Computed values

fluorite-type CoSi2 (Fm-3m, No. 225), ε_biax = -1% in the (001) plane
functional: RPBE
DOS within ~0.2 eV of E_F: 0.362 states/eV per atom
average Fermi velocity: 7.152 10⁵ m/s
strain energy per atom: 1.478 meV atom⁻¹
mean biaxial stress (tension positive): -1.845 GPa

CsCl-type LaZn (Pm-3m, No. 221)
functional: r²SCAN
DOS within ~0.2 eV of E_F: 0.997 states/eV per atom
average Fermi velocity: 4.170 10⁵ m/s

NiTi2 (Fm-3m)
functional: revPBE
DOS within ~0.2 eV of E_F: 1.863 states/eV per atom

B2NP (P-3m1, No. 164)
functional: r²SCAN
DOS within ~0.2 eV of E_F: 0.092 states/eV per atom

HfSi4Ti (F222, No. 22), P = 5 GPa
functional: GGA-PBEsol
DOS within ~0.2 eV of E_F: 0.344 states/eV per atom

Mo3W (P2/m, No. 10), [100] axis strained uniaxially by +4.5%
functional: rVV10
DOS within ~0.2 eV of E_F: 0.595 states/eV per atom
average Fermi velocity: 6.504 10⁵ m/s
strain energy per atom: 26.34 meV atom⁻¹
σ_uniaxial (tensile > 0): 11.35 GPa

Mo7Ti (C2/m, No. 12)
functional: RPBE
DOS within ~0.2 eV of E_F: 0.518 states/eV per atom

hexagonal close-packed Pt
functional: rSCAN
DOS within ~0.2 eV of E_F: 1.725 states/eV per atom
average Fermi velocity: 4.066 10⁵ m/s

NiW (P4/mmm, No. 123)
functional: r2SCAN+rVV10
DOS within ~0.2 eV of E_F: 0.833 states/eV per atom
average Fermi velocity: 4.390 10⁵ m/s

CdHfRb2S4 (P-6m2, No. 187), in the unit cell of Rb2CdHfSe4
functional: SCAN
remark: doubtful: the average over energy may be far from the value at the Fermi level itself, and can even change the other way
DOS within ~0.2 eV of E_F: 0.435 states/eV per atom

CNb2P (P63/mmc, No. 194)
functional: GGA-PBEsol
DOS within ~0.2 eV of E_F: 0.321 states/eV per atom

CHf3N3Zr (R3m, No. 160), [0001] axis strained uniaxially by +0.5%
functional: GGA-PBE
DOS within ~0.2 eV of E_F: 0.291 states/eV per atom
strain energy per atom: 0.294 meV atom⁻¹
σ_uniaxial (tensile > 0): 1.767 GPa

Mn3Pb2V3 (Pm, No. 6)
functional: r²SCAN
remark: doubtful
DOS within ~0.2 eV of E_F: 0.641 states/eV per atom
spin polarization around the Fermi energy: -5.21 %
maximum atom-resolved spin moment: 3.098 μB

CoNi6Pt (P4/mmm, No. 123)
functional: WC
DOS within ~0.2 eV of E_F: 1.482 states/eV per atom
spin polarization around the Fermi energy: -74.32 %
maximum atom-resolved spin moment: 1.837 μB

OsCo (Pm-3m), on the lattice of FeCo
functional: GGA-PBEsol
DOS within ~0.2 eV of E_F: 1.544 states/eV per atom
average Fermi velocity: 3.221 10⁵ m/s
spin polarization around the Fermi energy: -55.89 %
C11: 361.9 GPa
C12: 614.6 GPa
C44: 315.4 GPa

CaO6Ru2Zr (R32, No. 155), P = 10 GPa
functional: GGA-PBEsol
DOS within ~0.2 eV of E_F: 0.577 states/eV per atom
spin polarization around the Fermi energy: -30.42 %
maximum atom-resolved spin moment: 0.476 μB

Al (Fm-3m), at 16 GPa
functional: r²SCAN
DOS within ~0.2 eV of E_F: 0.300 states/eV per atom
average Fermi velocity: 16.05 10⁵ m/s
T_m: 2021 K
measured: Al (Fm-3m) at ambient pressure: melting point 660 °C (99% purity)

AlCu2Pt (Cmmm, No. 65), in the unit cell of NiCu2Al
functional: DFT-LDA
DOS within ~0.2 eV of E_F: 0.354 states/eV per atom
average Fermi velocity: 7.030 10⁵ m/s

NiSi2Zr (Pmn21, No. 31), +1% equibiaxial strain in (001), other strain components zero
functional: GGA-PBEsol
DOS within ~0.2 eV of E_F: 0.284 states/eV per atom
strain energy per atom: 3.296 meV atom⁻¹
mean biaxial stress (tension positive): 3.799 GPa

VTiGe2Si2 (F222), on the lattice of HfTiGe2Si2
functional: DFT-LDA
DOS within ~0.2 eV of E_F: 0.437 states/eV per atom

Al2As2Na (R-3m, No. 166)
functional: optB88-vdW
DOS within ~0.2 eV of E_F: 0.196 states/eV per atom

Pt2Si (P63/mmc, No. 194), P = 10 GPa
functional: GGA-PBE
DOS within ~0.2 eV of E_F: 0.435 states/eV per atom

AuGaH4 (Cmmm, No. 65)
functional: r2SCAN+rVV10
DOS within ~0.2 eV of E_F: 0.008 states/eV per atom

Co3PdPt2 (P3m1, No. 156)
functional: GGA-PBEsol
DOS within ~0.2 eV of E_F: 0.941 states/eV per atom
spin polarization around the Fermi energy: -60.98 %
maximum atom-resolved spin moment: 2.005 μB